DFT results

Within transition-state theory on ωB97M-V//r²SCAN+rVV10, the reaction O-H* + SiPh(OMe)3 → O-SiPh(OMe)2* + MeOH (SiPh(OMe)3 = trimethoxy(phenyl)silane) on amorphous HfO₂ with 6.7 OH per 100 Å² of surface (1.19 nm² supercell, gas pressure 10 Pa) (remark: r2SCAN+rVV10 missed its lab check on sticking probabilities; includes a surface proton's move; one patch of a glass that a learned potential made; the saddle covers only part of the step) is found to have a log10 of the net rate per site in s⁻¹, ignoring competing reactions (150 °C) of 4.2, a log10 of the net rate per site in s⁻¹, ignoring competing reactions (250 °C) of 4.0, a log10 of the net rate per site in s⁻¹, ignoring competing reactions (350 °C) of 3.0 and a log10 of the net rate per site in s⁻¹, ignoring competing reactions (450 °C) of 2.0.

the aqueous equilibrium [Pt(NH3)2(H2O)2]²⁺ + NH3 ⇌ [Pt(NH3)3(H2O)]²⁺ + H2O was studied in r²SCAN-D4/SMD//B3LYP-D4 with no outer waters (remark: the same calculation in ωB97M-V/SMD missed its lab check; the method's mean absolute error on like measurements is 8.8 log units), where its log10 of the binding constant at 25 °C equals 13.9.

The reaction Al* + 3 F* + 2 SiCl4(g) → Al vacancy + AlFCl2(g) + 2 SiFCl3(g) at a top Al atom (originally bonded to 5 F) on amorphous AlF3 (1.39 nm² cell) was studied in HSE06-D3(BJ)//r²SCAN+rVV10 (remark: r2SCAN+rVV10 missed its lab check on which materials etch; one site of one small amorphous model), where its overall reaction energy per atom removed equals 3.37 eV.

The reaction N-H* + Ru(EtCp)2 → N-Ru(EtCp)* + EtCpH (first ligand exchange) on β-Si3N4(0001) with 6.0 NH2 and 6.0 NH per nm² (1.50 nm² cell) was studied in HSE06-D3(BJ)//r²SCAN+rVV10 (remark: r2SCAN+rVV10 missed its lab check on barriers), where its activation barrier (from the adsorbed state) equals 3.14 eV, its transition-state energy (relative to the separated reactants) equals 2.33 eV, its reverse barrier (from the adsorbed products) equals 0.67 eV and its overall barrier (largest rise from any state to a later one, desorption included) equals 3.14 eV.

Within harmonic transition-state theory on rev-vdW-DF2, the reaction CH3C(C)CH3* → CH3C(C)CH2* + H* on Al/Ni-terminated NiAl(110) (remark: this method missed its lab check on barriers; the surface itself rearranges) is found to have a log10 of the forward rate constant in s⁻¹ (200 °C) of 0.4, a log10 of the forward rate constant in s⁻¹ (300 °C) of 2.3, a log10 of the forward rate constant in s⁻¹ (400 °C) of 3.6 and a log10 of the backward rate constant in s⁻¹ (300 °C, per site at unit coverages) of 6.7.

orthorhombic TiSi₂ (Fddd, no. 70) (exact stoichiometry, cell axes in order of increasing length a, b, c) was studied in r²SCAN + transition-state theory with r²SCAN vibrations (remark: this method missed its lab check on diffusion in compounds; leaves out a mechanism that could be faster; a lower path may exist), where its Arrhenius activation energy at 300 °C of the net-transport (not tracer) diffusivity of Ti (along b) equals 4.91 eV, its log10 of the net-transport (not tracer) diffusivity of Ti in cm²/s at 100 °C (along b) equals -64.8, its log10 of the net-transport (not tracer) diffusivity of Ti in cm²/s at 300 °C (along b) equals -41.7, its log10 of the net-transport (not tracer) diffusivity of Ti in cm²/s at 400 °C (along b) equals -35.3, its prefactor of the net-transport (not tracer) diffusivity of Ti (along b) equals 30 cm²/s and its activation volume of the net-transport (not tracer) diffusivity of Ti (along b) equals 0.80 atomic volumes.

Within r2SCAN, Al in an interstitial position in sinoite (Si₂N₂O) (lowest-energy state along the hop path) (remark: not checked against measurements) is found to have a relaxation volume (charge +1, Fermi level at the valence band top) of 10.2 Å³ and a relaxation volume (charge +1, Fermi level at the conduction band bottom) of 20.9 Å³.

Within DD-r²SCAN, a substitutional Zn dopant next to Na in an interstitial position in Si (ground-state structure at each charge state q) is found to have a transition level above valence band (0/-1) of 0.29 eV, a pressure coefficient of the transition level's height above the valence band (0/-1) of -7 meV/GPa and a pressure coefficient of the transition level's depth below the conduction band (0/-1) of -10 meV/GPa.

Within r2SCAN, gallium-doped wurtzite Al₀.₆₇Sc₀.₃₃N (16.7% of cation sites) (relaxed lattice parameters and positions (zero stress), one Al₂₄Sc₁₆Ga₈N₄₈ SQS, no configurational averaging) is found to have a static permittivity perpendicular to c (at fixed strain) of 9.78 and a static permittivity along c (at fixed strain) of 13.03.

Within optB86b-vdW, a 5-layer stack of MoS2 in AbA CaC BcB AbA BaB stacking (stacking order: bottom → top, anions: uppercase) (remark: not checked against measurements) is found to have a lattice constant (fixed at the lone layer's) of 3.161 Å, an interlayer binding energy (per interface) of 25.26 meV/Å², an electrostatic potential step (vacuum above minus below) of 177.9 mV and an out-of-plane 2D polarization (positive upward) of 1.575 pC/m.

Ga-site Li next to H in an interstitial position in GaN (net magnetization 1 μB (q = 0), 0 μB (q = -1)) was studied in HSE06 (remark: such energies were too low in their lab check), where its vertical emission energy if radiative (electron capture at charge 0) equals 1.96 eV and its vertical photoionization energy (hole release from charge 0) equals 1.26 eV.

N on O's site in amorphous In-Zn oxide (In:Zn = 1:1) (at an O site originally bonded to Zn at 1.93 Å, Zn at 1.95 Å, In at 2.05 Å, Zn at 2.18 Å) was studied in HSE06 (remark: a learned potential made the glass; not checked against measurements, and a related check on crystals missed; a single hole may be bound too weakly; one site in one model), where its transition level below conduction band (+1/0) equals 0.32 eV, its transition level below conduction band (0/-1) equals 0.47 eV, its transition level above valence band (+1/0) equals 1.68 eV and its transition level above valence band (0/-1) equals 1.53 eV.